fluorinated monoclinic HfO2(-111), with 18.3 F per nm², reaction HfH* + F* + H2(g) → HfH2* + HF(g) at a top Hf atom (originally bonded to 6 F; already out on the surface, 6.3 Å from its lattice site), in a rebuilt form of the surface, 1.31 nm² cell | ωB97M-V//r2SCAN+rVV10 (remark: not checked against measurements; includes a rearrangement of the surface; the surface has many rebuilt forms, and lower ones may exist; the surface is metastable, as it has a lower form) | reaction energy of the ligand's uptake 1.90 eV
reaction ZrCp2Cl2* + AlCl2* → ZrCp2Cl* + AlCl3* on Al-terminated D023-ZrAl3(110) | optB88-vdW//rev-vdW-DF2 (remark: the same calculation in rev-vdW-DF2 missed its lab check; a lower minimum lies just before the saddle; the top lies below the separated reactants or products) | activation energy relative to the separately adsorbed reactants -0.25 eV
reaction Si2H6* + Cl* → SiH3SiH2* + HCl* on Si-terminated tetragonal MoSi2(112) precovered with 8.1 Cl per nm², surface cell area 1.24 nm² | optB88-vdW//rev-vdW-DF2 (remark: the same calculation in rev-vdW-DF2 missed its lab check on clean surfaces' barriers; the surface itself rearranges; the layer has a lower arrangement that the search missed; the barrier may be too high, as the path starts above the reactants' lowest state; the layer rearranges into a higher form than its reference, and a lower one may exist; may include a further rebuilding of the surface) | activation energy relative to the separately adsorbed reactants 2.12 eV
PtAl2 in #225, fluorite phase, constant 2 GPa hydrostatic tensile prestress, uniaxial tension along [111] with all other stresses relaxed, stress and strain measured from the prestressed state | DFT-PBEsol (remark: past the first instability in r2SCAN) | σ_true at 17.5% tensile strain 13.4 GPa | σ_true at 20% tensile strain 14.0 GPa | σ_true at 22.5% tensile strain 14.5 GPa | σ_true at 25% tensile strain 15.2 GPa | σ_true at 27.5% tensile strain 15.5 GPa | σ_true at 30% tensile strain 15.6 GPa
SiC in #186, wurtzite, (0001)[2-1-10] shear, all other stress components relaxed | RPBE (remark: not checked against measurements) | engineering shear strain at peak shear stress 31.5 %
Si-O bond-breaking step in the wet etch of Si(OSiH3)(CH3)2-OSiH3 (low-k organosilicate glass cluster model) by aqueous HF with HCl, associative mechanism, 3 additional explicit waters, preformed etchant complex at 1 mol/L | ωB97M-V/C-PCM//B3LYP-D4 (remark: this method missed its lab check) | Gibbs free energy barrier at 25 °C (largest rise from the reactants or any preceding minimum) 81.8 kJ/mol | log10 of the per-bond transition state theory rate in s⁻¹ at 25 °C with 1 M preformed etchant complex -1.5
aqueous oxidation of the SiF2-Si back bond at an edge site of an H-capped Si10 cluster modelling silicon (100), by H2O2 with HF, 3 additional explicit water molecules, 1 M preassociated etchant, stepwise oxidation | LC-ωPBE-D3(BJ)/SMD//B3LYP-D4 (remark: this method missed its lab check; in ωB97M-V/SMD it lies below a neighboring minimum, so is no barrier from that side) | ΔG_TS1 referenced to the separate reactants (Si–O bond making and H transfer, T = 25 °C) 37.9 kJ/mol
grain-boundary Si in bcc W (Σ5 (001) twist), substitutional solute on the W site, 1.0 atoms nm⁻² | DFT-r2SCAN | shortest Si–W interatomic distance 2.62 Å | net atomic charge of the Si solute from Bader analysis -0.51 e | increase in normal expansion over the pure, solute-free grain boundary 0.00 Å